According to HSE06, MgZr2C (R3m, no. 160) has a density of states within about 0.2 eV of the Fermi level of 0.509 states/eV per atom and a mean Fermi velocity of 3.705 10⁵ m/s.